Simulation summary

CHGNet 0.3.0 (machine-learned potential) predicts that Mg3ZnSe4 (#38) (+2% biaxial strain parallel to (010)) has a mean atomic volume of 27.4 Å3/atom.

EV93 gives MgHg2ZnSe4 (#111) an average electron effective mass of 0.10 mₑ.

HSE12 predicts that MgHg2ZnTe4 (Pmm2) has a m_h* (harmonic average over directions) of 0.209 mₑ, a G_VRH of 17.02 GPa, a VRH Young's modulus of 45.04 GPa, a highest phonon frequency at q = 0 for the cell used in the calculation of 250.2 cm-1, a Poisson's ratio (Voigt–Reuss–Hill average) of 0.323 and a longitudinal wave velocity of the polycrystalline aggregate of 3.219 km s⁻¹.

DFT-PBEsol predicts that Hf3Sn (#194) has a minimum optical phonon frequency ω_min at the Γ point (imaginary modes negative) of 48.93 cm-1.

HSE12s predicts that triiron aluminide (#225) (remark: doubtful: the cells may be in different spin or electronic states, so their differences needn't come from the stated change) has a DOS within ~0.2 eV of E_F of 0.180 states/eV per atom, a spin polarization near the Fermi level of 18.87 % and a largest atomic spin magnetic moment of 3.388 Bohr magnetons. Experiment gives Fe3Al (Fm-3m) an ordered moment of 2.16 μB (DO3, for Fe, 298 K, Fe_II site (8 Fe neighbours), spin moment, neutron diffraction).

DFT-HSE06 predicts that InAlGa2As4 (#82) has a D_calc of 4.981 g/cc, an average distance from each atom to its closest neighbor of 2.483 Å, a unit-cell edge length a of 5.791 Å, a cell parameter along the c axis of 11.55 Å, a mean interatomic distance between gallium and its 4 nearest neighbouring atoms of 2.468 Å and a mean interatomic distance between aluminum and its 4 nearest neighbouring atoms of 2.472 Å.

r2SCAN+SOC gives TaIn2 (#123) a mean atomic volume of 21.4 Å3/atom.

DFT-PBEsol predicts that MoNi4 (#87) (remark: without LO-TO splitting) has an ω_max(Γ) of 264 cm-1.

r2SCAN+D4 gives Li2TlAsO4 (#121) a formation enthalpy of -1.71 eV atom⁻¹.

OFR2 gives SbRh3 (#221) (-1.2% biaxial strain parallel to (001)) a computed band-gap energy of 0.00 eV.

DFT-PBEsol gives AgCuSb (#216) a bulk modulus B_0 of 96 GPa.

DFT-r2SCAN predicts that BeCd2Te3 (#156) (remark: without LO-TO splitting) has an ω_max(Γ) of 459 cm-1.

DFT-HSE06 gives GaB2As3 (I-4m2) a computed band-gap energy of 1.20 eV.

mBEEF predicts that HfTaAg (P4/nmm) has a mean atomic volume of 18.3 Å3/atom.

MACE-MPA-0 (machine-learned potential) predicts that Ba4Cd2Bi3As (Cm) has a transverse sound velocity v_t of the polycrystalline aggregate of 1.369 km s⁻¹ and a Debye temperature from elastic constants of 133.8 K.

MACE-MPA-0 (machine-learned potential) gives CoPdP (#129) a formation enthalpy of -0.60 eV atom⁻¹.